Relaxed structures from a DFT study of S on Si's site near the interface of pseudomorphic Si0.75Ge0.25 on Si(001)

They can include metastable forms and reference structures, such as a clean host or a free molecule. Learned potentials proposed many of the starting structures, and made any amorphous part.

A periodic cell (Ge30SSi209), relaxed in r2SCAN:
240
Lattice="12.174 0 0 0 12.174 0 0 0 32.9198" pbc="T T T"
Si 7.914 0.6 0.692
Si 11.562 1.854 0.697
Si 3.037 3.033 0.714
Si 6.679 4.288 0.694
Ge 10.342 5.476 0.718
Si 1.828 6.686 0.712
Si 5.468 7.927 0.711
Ge 9.12 9.136 0.717
Ge 0.627 10.31 0.695
Si 4.268 11.566 0.718
Ge 0.012 0.027 2.092
Si 3.659 1.217 2.084
Ge 7.309 2.445 2.086
Si 10.967 3.635 2.108
Si 2.406 4.852 2.065
Si 6.105 6.11 2.06
Si 9.75 7.311 2.123
Si 1.23 8.482 2.111
Si 4.856 9.74 2.091
Si 8.473 10.98 2.091
Ge 4.248 5.5 3.442
Si 7.91 6.713 3.441
Si 1.862 0.613 3.471
Si 5.468 1.801 3.465
Si 9.161 3.033 3.48
Si 0.601 4.278 3.462
Si 11.579 7.898 3.479
Si 3.039 9.139 3.47
Si 6.67 10.357 3.465
Ge 10.306 11.571 3.501
Si 6.087 0.007 4.844
Si 3.612 7.322 4.844
Si 7.296 8.521 4.794
Si 10.973 9.714 4.833
Si 2.465 10.978 4.829
Si 9.719 1.248 4.897
Ge 1.208 2.438 4.87
Ge 4.869 3.63 4.879
Ge 8.531 4.882 4.856
Si 0.003 6.081 4.859
Si 7.886 0.646 6.227
Si 1.821 6.688 6.227
Ge 5.48 7.89 6.207
Ge 9.134 9.086 6.207
Ge 0.619 10.373 6.227
Si 4.26 11.62 6.205
Si 11.534 1.831 6.272
Si 3.028 3.055 6.284
Si 6.706 4.258 6.265
Si 10.381 5.47 6.254
Si 12.172 0.034 7.646
Si 3.653 1.232 7.621
Si 7.302 2.445 7.623
Si 10.958 3.656 7.641
Si 2.428 4.883 7.625
Si 6.081 6.06 7.625
Si 9.721 7.254 7.621
Si 1.208 8.504 7.586
Ge 4.882 9.79 7.601
Ge 8.538 10.982 7.617
Si 1.832 0.637 8.993
Si 5.472 1.863 8.98
Si 9.126 3.037 8.999
Si 0.613 4.273 9.003
Si 4.262 5.454 8.988
Si 7.904 6.655 8.977
Ge 11.554 7.922 9.004
Ge 3.006 9.15 9
Si 6.71 10.361 9.002
Si 10.375 11.584 9.027
Ge 6.113 0.036 10.373
Si 9.732 1.222 10.373
Si 1.252 2.462 10.363
Si 4.867 3.658 10.382
Si 8.486 4.85 10.357
Si 0.025 6.083 10.386
Ge 3.658 7.277 10.408
Ge 7.314 8.51 10.378
Si 10.952 9.768 10.412
Si 2.378 10.992 10.374
Ge 10.32 5.515 11.735
Si 7.943 0.639 11.782
Ge 11.591 1.808 11.752
Si 3.046 3.07 11.758
Si 6.687 4.264 11.755
Si 1.808 6.683 11.792
Si 5.497 7.881 11.793
Si 9.135 9.168 11.778
Si 0.607 10.351 11.768
Ge 4.221 11.588 11.76
Si 3.614 1.255 13.139
Si 7.321 2.462 13.127
Si 9.695 7.343 13.137
Si 1.238 8.533 13.125
Si 8.522 10.983 13.143
Ge 10.959 3.673 13.184
Si 2.446 4.877 13.153
Si 6.092 6.07 13.158
Ge 4.88 9.72 13.178
Si 0.011 12.142 13.163
Si 1.83 0.59 14.511
Ge 5.474 1.84 14.525
Si 9.093 3.077 14.539
Si 0.654 4.274 14.537
Si 4.258 5.486 14.532
Si 7.906 6.707 14.524
Ge 11.55 7.955 14.507
Si 3.021 9.116 14.549
Si 6.729 10.366 14.545
Si 10.347 11.567 14.508
Ge 9.718 1.224 15.91
Ge 1.228 2.424 15.922
Si 4.869 3.689 15.925
Si 8.511 4.894 15.905
Ge 0.012 6.096 15.941
Si 3.667 7.314 15.909
Si 7.316 8.53 15.896
Si 10.927 9.779 15.906
Si 2.44 10.96 15.887
Si 6.083 12.159 15.919
Si 0.557 10.504 17.17
Si 7.878 0.599 17.3
Si 11.554 1.836 17.312
Si 3.075 3.053 17.3
Si 6.698 4.277 17.278
Si 10.322 5.472 17.292
Si 1.904 6.628 17.281
Si 5.493 7.918 17.261
Si 9.128 9.137 17.273
Si 4.251 11.558 17.265
Si 3.661 1.208 18.644
Si 7.297 2.442 18.641
Si 6.098 6.099 18.64
Si 9.755 7.316 18.627
Si 4.851 9.729 18.617
Si 8.504 10.948 18.648
Si 12.162 0.016 18.662
Si 10.943 3.662 18.661
Si 2.455 4.853 18.685
S 1.242 8.494 18.675
Si 1.825 0.61 20.005
Si 5.48 1.821 20.008
Si 9.121 3.038 20.012
Si 0.608 4.251 20.017
Si 4.286 5.471 20.02
Si 7.933 6.703 20.006
Si 6.67 10.337 20.006
Si 10.336 11.561 20.008
Si 11.507 7.875 20.079
Si 3.105 9.12 20.059
Si 9.732 1.211 21.371
Si 1.217 2.426 21.373
Si 4.877 3.642 21.377
Si 8.525 4.869 21.365
Si 0.015 6.067 21.383
Si 3.654 7.277 21.381
Si 7.301 8.518 21.365
Si 10.961 9.746 21.368
Si 2.413 10.949 21.355
Si 6.082 12.168 21.364
Si 7.907 0.599 22.73
Si 11.561 1.819 22.729
Si 3.043 3.041 22.73
Si 6.703 4.256 22.733
Si 10.348 5.472 22.73
Si 1.831 6.684 22.743
Si 5.481 7.91 22.731
Si 9.13 9.122 22.722
Si 0.603 10.348 22.734
Si 4.253 11.551 22.715
Si 12.169 -0.001 24.095
Si 3.645 1.208 24.085
Si 7.306 2.426 24.091
Si 10.956 3.644 24.096
Si 2.436 4.859 24.1
Si 6.088 6.08 24.093
Si 9.741 7.299 24.087
Si 1.216 8.519 24.092
Si 4.866 9.736 24.086
Si 8.521 10.951 24.091
Si 5.474 1.817 25.445
Si 6.692 10.343 25.449
Si 1.823 0.607 25.452
Si 9.13 3.035 25.454
Si 0.606 4.256 25.456
Si 4.263 5.473 25.454
Si 7.916 6.69 25.451
Si 11.563 7.909 25.452
Si 3.042 9.129 25.45
Si 10.344 11.562 25.455
Si 9.737 1.213 26.818
Si 1.217 2.432 26.815
Si 4.869 3.643 26.809
Si 8.52 4.862 26.813
Si 12.171 6.084 26.814
Si 3.651 7.301 26.808
Si 7.305 8.517 26.809
Si 10.956 9.736 26.813
Si 2.434 10.956 26.811
Si 6.083 12.169 26.811
Si 7.907 0.605 28.174
Si 11.565 1.826 28.177
Si 3.045 3.042 28.172
Si 6.692 4.253 28.173
Si 10.344 5.471 28.173
Si 1.826 6.696 28.171
Si 5.478 7.908 28.166
Si 9.128 9.129 28.173
Si 0.609 10.347 28.171
Si 4.257 11.564 28.174
Si 0.004 -0.001 29.533
Si 3.651 1.218 29.537
Si 7.298 2.429 29.537
Si 10.956 3.651 29.542
Si 2.436 4.87 29.531
Si 6.077 6.081 29.53
Si 9.732 7.298 29.529
Si 1.22 8.523 29.532
Si 4.871 9.733 29.526
Si 8.519 10.956 29.536
Si 1.827 0.608 30.898
Si 5.473 1.826 30.905
Si 9.123 3.038 30.896
Si 0.615 4.264 30.895
Si 4.255 5.479 30.901
Si 7.901 6.695 30.887
Si 11.562 7.907 30.881
Si 3.052 9.125 30.892
Si 6.69 10.348 30.892
Si 10.35 11.572 30.89
Si 8.494 4.866 32.242
Si 0.018 6.097 32.249
Si 7.274 8.514 32.246
Si 10.952 9.735 32.225
Si 2.471 10.96 32.245
Si 9.741 1.218 32.263
Si 1.219 2.437 32.259
Si 4.856 3.653 32.267
Si 3.649 7.304 32.27
Si 6.086 12.17 32.262

A periodic cell (Ge30SSi209, charge +1, net moment 1 μB), relaxed in r2SCAN:
240
Lattice="12.174 0 0 0 12.174 0 0 0 32.9198" pbc="T T T"
Si 7.914 0.598 0.692
Si 11.563 1.852 0.696
Si 3.037 3.031 0.714
Si 6.679 4.285 0.694
Ge 10.342 5.474 0.717
Si 1.828 6.684 0.712
Si 5.468 7.925 0.71
Ge 9.119 9.133 0.717
Ge 0.627 10.308 0.695
Si 4.268 11.564 0.719
Ge 0.011 0.025 2.091
Si 3.657 1.216 2.084
Ge 7.308 2.443 2.086
Si 10.966 3.633 2.107
Si 2.405 4.85 2.064
Si 6.104 6.109 2.058
Si 9.749 7.309 2.122
Si 1.229 8.481 2.11
Si 4.856 9.739 2.09
Si 8.472 10.978 2.09
Ge 4.246 5.5 3.44
Si 7.909 6.714 3.44
Si 1.86 0.613 3.47
Si 5.467 1.801 3.463
Si 9.16 3.033 3.478
Si 0.599 4.279 3.461
Si 11.578 7.899 3.478
Si 3.037 9.139 3.468
Si 6.669 10.357 3.463
Ge 10.304 11.571 3.499
Si 6.085 0.008 4.842
Si 3.609 7.323 4.841
Si 7.294 8.523 4.792
Si 10.971 9.714 4.831
Si 2.462 10.978 4.827
Si 9.717 1.248 4.895
Ge 1.204 2.44 4.869
Ge 4.866 3.631 4.876
Ge 8.529 4.882 4.854
Si 0.001 6.082 4.857
Si 7.883 0.648 6.225
Si 1.818 6.691 6.223
Ge 5.477 7.892 6.202
Ge 9.132 9.089 6.205
Ge 0.615 10.376 6.224
Si 4.257 11.622 6.202
Si 11.529 1.834 6.271
Si 3.024 3.058 6.28
Si 6.702 4.26 6.261
Si 10.377 5.473 6.251
Si 12.169 0.037 7.643
Si 3.648 1.235 7.616
Si 7.297 2.448 7.62
Si 10.95 3.661 7.639
Si 2.424 4.887 7.62
Si 6.077 6.063 7.621
Si 9.717 7.257 7.619
Si 1.204 8.507 7.582
Ge 4.879 9.793 7.597
Ge 8.535 10.985 7.616
Si 1.828 0.642 8.989
Si 5.466 1.868 8.975
Si 9.116 3.045 8.998
Si 0.607 4.279 8.997
Si 4.257 5.461 8.981
Si 7.899 6.659 8.974
Ge 11.55 7.927 8.999
Ge 3.002 9.156 8.995
Si 6.705 10.364 8.998
Si 10.371 11.59 9.025
Ge 6.104 0.039 10.364
Si 9.727 1.231 10.369
Si 1.247 2.47 10.356
Si 4.862 3.665 10.373
Si 8.475 4.857 10.36
Si 0.019 6.088 10.38
Ge 3.653 7.282 10.401
Ge 7.308 8.512 10.374
Si 10.946 9.772 10.406
Si 2.374 10.997 10.369
Ge 11.587 1.822 11.746
Si 3.042 3.08 11.747
Ge 10.315 5.521 11.732
Si 7.933 0.648 11.77
Si 6.672 4.274 11.758
Si 1.803 6.688 11.785
Si 5.489 7.886 11.79
Si 9.129 9.173 11.773
Si 0.6 10.359 11.761
Ge 4.215 11.593 11.757
Si 3.612 1.269 13.126
Si 7.314 2.468 13.122
Si 2.441 4.885 13.147
Si 9.689 7.347 13.134
Si 1.232 8.539 13.114
Si 8.505 10.992 13.128
Ge 10.955 3.685 13.186
Si 6.076 6.082 13.166
Ge 4.872 9.724 13.177
Si 0.003 12.153 13.152
Si 1.826 0.61 14.488
Ge 5.469 1.842 14.519
Si 9.087 3.083 14.532
Si 0.654 4.286 14.537
Si 4.24 5.491 14.543
Si 7.899 6.712 14.522
Ge 11.547 7.968 14.498
Si 3.007 9.123 14.544
Si 6.723 10.371 14.542
Si 10.326 11.584 14.482
Ge 9.708 1.23 15.901
Ge 1.223 2.43 15.915
Si 4.869 3.688 15.921
Si 8.504 4.897 15.899
Ge 0.002 6.114 15.945
Si 3.649 7.332 15.927
Si 7.313 8.534 15.893
Si 10.903 9.799 15.877
Si 2.439 10.982 15.861
Si 6.076 12.16 15.916
Si 0.521 10.592 17.098
Si 7.871 0.601 17.294
Si 11.542 1.854 17.3
Si 3.077 3.043 17.29
Si 6.699 4.273 17.275
Si 10.316 5.469 17.289
Si 1.884 6.628 17.332
Si 5.496 7.912 17.263
Si 9.125 9.149 17.269
Si 4.239 11.56 17.262
Si 3.659 1.207 18.644
Si 7.296 2.44 18.641
Si 6.115 6.096 18.64
Si 9.769 7.323 18.614
Si 4.838 9.722 18.611
Si 8.487 10.948 18.644
Si 12.145 0.039 18.652
Si 10.94 3.667 18.658
Si 2.467 4.829 18.699
S 1.279 8.378 18.76
Si 1.822 0.599 19.994
Si 5.481 1.814 20.008
Si 9.123 3.032 20.01
Si 0.609 4.23 20.017
Si 4.306 5.459 20.023
Si 7.948 6.702 20.011
Si 6.661 10.327 20.01
Si 10.327 11.555 19.996
Si 11.572 7.846 20.058
Si 3.085 9.073 20.063
Si 10.986 9.74 21.349
Si 9.734 1.203 21.369
Si 1.219 2.408 21.378
Si 4.883 3.629 21.383
Si 8.527 4.86 21.368
Si 0.027 6.036 21.402
Si 3.671 7.25 21.405
Si 7.306 8.511 21.367
Si 2.406 10.937 21.351
Si 6.085 12.161 21.366
Si 7.913 0.59 22.729
Si 11.561 1.808 22.731
Si 3.045 3.029 22.731
Si 6.707 4.247 22.737
Si 10.344 5.46 22.74
Si 5.497 7.899 22.746
Si 9.147 9.107 22.711
Si 0.61 10.335 22.744
Si 4.258 11.535 22.711
Si 1.836 6.674 22.761
Si 3.647 1.193 24.08
Si 7.31 2.416 24.092
Si 10.959 3.633 24.098
Si 2.441 4.843 24.109
Si 6.094 6.067 24.101
Si 9.745 7.291 24.092
Si 1.221 8.509 24.103
Si 4.872 9.726 24.091
Si 8.537 10.939 24.081
Si 12.173 12.165 24.098
Si 5.478 1.805 25.441
Si 6.706 10.332 25.444
Si 1.827 0.598 25.454
Si 9.132 3.026 25.456
Si 0.608 4.246 25.461
Si 4.267 5.463 25.46
Si 7.92 6.683 25.456
Si 11.566 7.901 25.458
Si 3.049 9.121 25.456
Si 10.349 11.552 25.457
Si 9.742 1.205 26.82
Si 1.22 2.423 26.819
Si 4.872 3.63 26.81
Si 8.523 4.853 26.815
Si 0 6.075 26.819
Si 3.654 7.292 26.813
Si 7.308 8.51 26.811
Si 10.959 9.729 26.818
Si 2.438 10.948 26.815
Si 6.092 12.159 26.807
Si 7.91 0.599 28.174
Si 11.568 1.818 28.18
Si 3.048 3.034 28.175
Si 6.694 4.245 28.173
Si 10.346 5.464 28.177
Si 1.828 6.689 28.174
Si 5.481 7.901 28.169
Si 9.13 9.123 28.176
Si 0.613 10.34 28.174
Si 4.265 11.557 28.172
Si 3.656 1.211 29.537
Si 7.301 2.423 29.538
Si 10.958 3.644 29.544
Si 2.438 4.864 29.533
Si 6.08 6.074 29.53
Si 9.734 7.292 29.531
Si 1.222 8.516 29.535
Si 4.874 9.727 29.527
Si 8.521 10.951 29.537
Si 0.006 12.166 29.535
Si 1.83 0.603 30.898
Si 5.475 1.822 30.906
Si 9.125 3.034 30.897
Si 0.616 4.259 30.896
Si 4.256 5.475 30.902
Si 7.902 6.69 30.887
Si 11.563 7.903 30.883
Si 3.054 9.12 30.893
Si 6.691 10.344 30.893
Si 10.351 11.567 30.891
Si 8.495 4.862 32.242
Si 0.018 6.093 32.25
Si 7.275 8.51 32.246
Si 10.952 9.73 32.226
Si 2.473 10.956 32.245
Si 9.742 1.213 32.264
Si 1.221 2.432 32.258
Si 4.857 3.649 32.268
Si 3.65 7.3 32.27
Si 6.086 12.167 32.263

A periodic cell (Ge30SSi209, charge +2), relaxed in r2SCAN:
240
Lattice="12.174 0 0 0 12.174 0 0 0 32.9198" pbc="T T T"
Si 7.913 0.599 0.693
Si 11.562 1.853 0.696
Si 3.036 3.032 0.714
Si 6.679 4.286 0.694
Ge 10.342 5.474 0.719
Si 1.828 6.684 0.713
Si 5.469 7.926 0.71
Ge 9.12 9.134 0.718
Ge 0.627 10.309 0.695
Si 4.268 11.565 0.719
Ge 0.011 0.025 2.091
Si 3.657 1.216 2.084
Ge 7.308 2.443 2.086
Si 10.967 3.632 2.108
Si 2.406 4.85 2.065
Si 6.105 6.109 2.059
Si 9.749 7.309 2.122
Si 1.229 8.48 2.111
Si 4.856 9.738 2.09
Si 8.472 10.977 2.091
Ge 4.248 5.497 3.44
Si 7.91 6.71 3.44
Si 1.861 0.61 3.469
Si 5.468 1.798 3.463
Si 9.161 3.029 3.478
Si 0.602 4.274 3.462
Si 11.579 7.895 3.478
Si 3.039 9.136 3.468
Si 6.669 10.353 3.464
Ge 10.305 11.568 3.498
Si 6.087 0.003 4.841
Si 3.611 7.318 4.841
Si 7.294 8.517 4.794
Si 10.972 9.71 4.829
Si 2.464 10.974 4.826
Si 9.719 1.243 4.894
Ge 1.208 2.435 4.87
Ge 4.868 3.627 4.876
Ge 8.531 4.878 4.854
Si 0.003 6.077 4.857
Si 7.886 0.641 6.223
Si 1.821 6.682 6.224
Ge 5.478 7.882 6.205
Ge 9.134 9.082 6.203
Ge 0.618 10.368 6.222
Si 4.26 11.615 6.201
Si 11.533 1.826 6.269
Si 3.03 3.048 6.282
Si 6.705 4.252 6.261
Si 10.38 5.465 6.251
Si 12.172 0.028 7.64
Si 3.656 1.225 7.62
Si 7.302 2.439 7.62
Si 10.954 3.651 7.638
Si 2.427 4.876 7.621
Si 6.077 6.051 7.625
Si 9.72 7.249 7.616
Si 1.207 8.499 7.579
Ge 4.882 9.785 7.595
Ge 8.538 10.977 7.613
Si 1.832 0.63 8.986
Si 5.477 1.853 8.981
Si 9.122 3.032 8.997
Si 0.611 4.266 8.997
Si 4.258 5.441 8.987
Si 7.902 6.649 8.972
Ge 11.553 7.916 8.996
Ge 3.005 9.144 8.992
Si 6.709 10.354 8.996
Si 10.375 11.579 9.021
Ge 6.122 0.025 10.374
Si 9.731 1.216 10.369
Si 1.252 2.454 10.356
Si 4.862 3.641 10.383
Si 8.479 4.845 10.353
Si 0.022 6.077 10.375
Ge 3.658 7.269 10.397
Ge 7.312 8.503 10.37
Si 10.95 9.762 10.402
Si 2.379 10.986 10.365
Ge 11.592 1.805 11.745
Ge 10.318 5.507 11.724
Si 7.955 0.626 11.788
Si 3.04 3.048 11.761
Si 6.679 4.257 11.754
Si 1.808 6.671 11.778
Si 5.495 7.872 11.783
Si 9.135 9.161 11.768
Si 0.606 10.346 11.756
Ge 4.221 11.581 11.751
Si 3.611 1.231 13.149
Si 7.32 2.453 13.12
Si 2.444 4.867 13.142
Si 9.685 7.332 13.123
Si 1.239 8.525 13.104
Ge 10.953 3.669 13.176
Si 6.086 6.069 13.157
Ge 4.887 9.716 13.164
Si 8.534 10.964 13.153
Si 0.009 12.134 13.153
Si 1.813 0.574 14.518
Ge 5.475 1.834 14.518
Si 9.092 3.07 14.53
Si 0.655 4.259 14.521
Si 4.25 5.473 14.528
Si 7.903 6.698 14.519
Ge 11.551 7.945 14.477
Si 3.021 9.108 14.522
Si 6.728 10.361 14.541
Si 10.363 11.562 14.518
Ge 9.71 1.218 15.904
Ge 1.227 2.419 15.916
Si 4.875 3.683 15.916
Si 8.505 4.883 15.896
Ge 12.159 6.087 15.918
Si 3.671 7.326 15.898
Si 7.311 8.523 15.885
Si 10.927 9.738 15.914
Si 2.459 10.93 15.894
Si 6.087 12.158 15.91
Si 0.584 10.415 17.228
Si 7.874 0.598 17.298
Si 11.556 1.811 17.295
Si 3.071 3.07 17.282
Si 6.699 4.271 17.274
Si 10.32 5.436 17.288
Si 1.875 6.645 17.258
Si 5.497 7.915 17.261
Si 9.112 9.132 17.274
Si 4.254 11.583 17.266
Si 3.657 1.234 18.644
Si 7.295 2.441 18.641
Si 6.108 6.098 18.635
Si 9.742 7.296 18.607
S 1.224 8.529 18.645
Si 4.861 9.743 18.602
Si 8.489 10.945 18.645
Si 10.948 3.629 18.662
Si 2.451 4.872 18.692
Si 12.162 12.169 18.685
Si 1.831 0.626 20.004
Si 5.48 1.829 20.011
Si 9.118 3.035 20.013
Si 0.603 4.247 20.009
Si 4.296 5.477 20.015
Si 7.928 6.701 20.017
Si 11.514 7.893 20.047
Si 3.093 9.15 20.047
Si 6.67 10.34 20.02
Si 10.313 11.564 20.009
Si 6.083 0.002 21.37
Si 9.729 1.218 21.378
Si 1.216 2.435 21.383
Si 4.875 3.647 21.38
Si 8.52 4.866 21.369
Si 0.031 6.072 21.375
Si 3.639 7.277 21.374
Si 7.299 8.52 21.37
Si 10.965 9.765 21.372
Si 2.404 10.975 21.372
Si 7.908 0.603 22.736
Si 11.559 1.826 22.733
Si 3.044 3.044 22.735
Si 6.698 4.26 22.736
Si 10.34 5.49 22.724
Si 5.474 7.924 22.731
Si 9.129 9.116 22.729
Si 4.264 11.554 22.726
Si 1.827 6.697 22.756
Si 0.605 10.349 22.752
Si 12.168 0.009 24.103
Si 3.644 1.211 24.088
Si 7.304 2.432 24.094
Si 10.96 3.659 24.087
Si 2.435 4.861 24.104
Si 6.076 6.085 24.089
Si 9.739 7.303 24.098
Si 1.215 8.524 24.108
Si 4.866 9.739 24.098
Si 8.529 10.955 24.09
Si 5.475 1.818 25.447
Si 9.13 3.047 25.449
Si 1.824 0.61 25.458
Si 0.605 4.263 25.459
Si 4.259 5.477 25.458
Si 7.905 6.696 25.45
Si 11.56 7.913 25.463
Si 3.044 9.132 25.462
Si 6.7 10.342 25.451
Si 10.346 11.566 25.461
Si 9.74 1.223 26.816
Si 1.216 2.437 26.819
Si 4.866 3.645 26.81
Si 8.514 4.867 26.812
Si 12.17 6.087 26.821
Si 3.65 7.303 26.816
Si 7.305 8.519 26.815
Si 10.955 9.741 26.821
Si 2.434 10.96 26.818
Si 6.087 12.171 26.811
Si 7.91 0.61 28.172
Si 11.565 1.829 28.18
Si 3.044 3.045 28.176
Si 6.689 4.254 28.173
Si 10.339 5.475 28.175
Si 1.825 6.698 28.177
Si 5.478 7.909 28.172
Si 9.128 9.132 28.178
Si 0.61 10.349 28.177
Si 4.261 11.565 28.176
Si 0.003 0.002 29.536
Si 3.652 1.22 29.538
Si 7.297 2.431 29.538
Si 10.953 3.654 29.543
Si 2.435 4.872 29.535
Si 6.077 6.081 29.532
Si 9.731 7.3 29.533
Si 1.219 8.524 29.538
Si 4.872 9.735 29.53
Si 8.52 10.961 29.536
Si 1.828 0.609 30.899
Si 5.473 1.827 30.907
Si 9.123 3.039 30.898
Si 0.613 4.264 30.896
Si 4.255 5.479 30.904
Si 7.9 6.694 30.889
Si 11.562 7.907 30.884
Si 3.053 9.125 30.895
Si 6.691 10.35 30.893
Si 10.35 11.572 30.892
Si 8.494 4.866 32.244
Si 7.275 8.515 32.246
Si 10.951 9.735 32.227
Si 2.471 10.96 32.246
Si 9.741 1.218 32.264
Si 1.218 2.437 32.259
Si 4.856 3.653 32.269
Si 0.017 6.096 32.251
Si 3.649 7.304 32.271
Si 6.085 12.171 32.264
